Computed values

* substitutional Sn replacing one Si atom at a depth of 5.4 Å beneath the Si-terminated C49-TiSi$_{2}$(021) surface, b the longest axis and a the shortest: RPBE on rescaled rev-vdW-DF2 geometries (remark: the same calculation in rev-vdW-DF2 missed its lab check on pure metals; the real surface would probably be partly covered by its own adatoms) E$_{f}$(Sn_Si) with μ_Sn from solid α-Sn and μ_Si from solid Si 1.64 eV
* Al/Ru-terminated RuAl(110) slab with Rh substituted for one of its top-layer Ru atoms: BEEF-vdW on rescaled rev-vdW-DF2 geometries (remark: the same calculation in rev-vdW-DF2 missed its lab check on pure metals) energy to replace one ruthenium atom with rhodium using the elemental solids as reservoirs -1.09 eV, segregation energy relative to the equivalent site 4.2 Å below the surface (negative if this site is favored) -0.14 eV
* substitutional Pd on one Si site 0.4 Å below the Si-terminated NbSi$_{2}$(10$\bar{1}$2) surface: RPBE on rescaled rev-vdW-DF2 geometries (remark: the same calculation in rev-vdW-DF2 missed its lab check on pure metals) energy to replace one silicon atom with palladium using the elemental solids as reservoirs 0.44 eV, segregation energy relative to the equivalent site 4.1 Å below the surface (negative if this site is favored) -0.96 eV
* Li_Zr substitutional defect in amorphous Ni$_{50}$Zr$_{50}$, averaged over the different sites: r²SCAN (remark: not checked against measurements; a learned potential made the glass; only 2 sites gave a value) ΔE$_{sub}$, reference: bulk Li, bulk Zr 0.77 eV
* Mg_Ru in the outermost atomic layer of Ru(10$\bar{1}$1): r2SCAN+rVV10 on rescaled rev-vdW-DF2 geometries (remark: the same calculation in rev-vdW-DF2 missed its lab check on pure metals) energy to replace one ruthenium atom with magnesium using the elemental solids as reservoirs -1.14 eV, segregation energy relative to the equivalent site 4.4 Å below the surface (negative if this site is favored) -1.79 eV
* In on one N site 0.8 Å below the N-terminated ε-TaN(10$\bar{1}$1) surface, structural relaxation displaces indium from the site: r2SCAN+rVV10 on rescaled rev-vdW-DF2 geometries (remark: the same calculation in rev-vdW-DF2 missed its lab check on pure metals) ΔE$_{sub}$, N replaced by In, references gaseous InH$_{3}$ − 3/2 H$_{2}$ (for In) and gaseous NH$_{3}$ − 3/2 H$_{2}$ (for N) -0.47 eV
* Ag on Ti's site in amorphous Ru50Ti50, mean over sites: PBEsol on r2SCAN geometries (remark: not checked against measurements; a learned potential made the glass; only 1 site gave a value) ΔE$_{sub}$, reference: bulk Ag, bulk Ti 1.64 eV
* single zirconium solute atom on a substitutional site 1.8 Å below the (100) surface of rhodium: BEEF-vdW on rescaled rev-vdW-DF2 geometries (remark: the same calculation in rev-vdW-DF2 missed its lab check on pure metals) energy to replace one rhodium atom with zirconium using the elemental solids as reservoirs -2.53 eV, segregation energy relative to the equivalent site 3.7 Å below the surface (negative if this site is favored) -0.45 eV
* Sb_Zr substitutional defect in amorphous Zr$_{41}$Si$_{11}$N$_{48}$, averaged over the different sites: RPBE on r2SCAN geometries (remark: not checked against measurements; a learned potential made the glass) ΔE$_{sub}$, reference: bulk Sb, bulk Zr 4.30 eV
* Sc in place of one Si atom 0.6 Å below the Co/Si-terminated CoSi(100) surface: RPBE on rescaled rev-vdW-DF2 geometries (remark: the same calculation in rev-vdW-DF2 missed its lab check on pure metals; the clean slab may be magnetic) energy to replace one silicon atom with scandium using the elemental solids as reservoirs 0.08 eV
* H on one Ti site 2.2 Å below the TiN(100) surface, H at the side of the vacancy, vacancy formation included: BEEF-vdW on rescaled rev-vdW-DF2 geometries (remark: the same calculation in rev-vdW-DF2 missed its lab check on pure metals) substitution energy of H for Ti, H from gaseous ½ H$_{2}$, Ti returned to solid Ti 3.04 eV
* Si-terminated tetragonal MoSi$_{2}$(112) surface with one Si atom at 4.4 Å depth replaced by Sc: r2SCAN+rVV10 on rescaled rev-vdW-DF2 geometries (remark: the same calculation in rev-vdW-DF2 missed its lab check on pure metals) energy to replace one silicon atom with scandium using the elemental solids as reservoirs 0.91 eV
* Bi on Ta's site in amorphous Ta50C25N25, mean over sites: RPBE on r2SCAN geometries (remark: not checked against measurements; a learned potential made the glass) ΔE$_{sub}$, reference: bulk Bi, bulk Ta 4.49 eV
* Y on Ta's site in amorphous Cu50Ta50, mean over sites: r²SCAN (remark: not checked against measurements; a learned potential made the glass; only 2 sites gave a value) ΔE$_{sub}$, reference: bulk Y, bulk Ta 0.98 eV
* As_Ni defect at a site 3.4 Å under the (100) surface of ferromagnetically ordered Ni: r2SCAN+rVV10 on rescaled rev-vdW-DF2 geometries (remark: the same calculation in rev-vdW-DF2 missed its lab check on pure metals) substitution energy of As for Ni (As referenced to gas-phase AsH$_{3}$ minus 3/2 H$_{2}$, Ni to ferromagnetic bulk Ni) -1.05 eV, segregation energy relative to the equivalent site 5.2 Å below the surface (negative if this site is favored) 0.03 eV
* substitutional Zn on one Sc site 4.8 Å below the Sc-terminated ScSi(010) surface, cell axes ordered c < a < b: r2SCAN+rVV10 on rescaled rev-vdW-DF2 geometries (remark: the same calculation in rev-vdW-DF2 missed its lab check on pure metals) energy to replace one scandium atom with zinc using the elemental solids as reservoirs 2.91 eV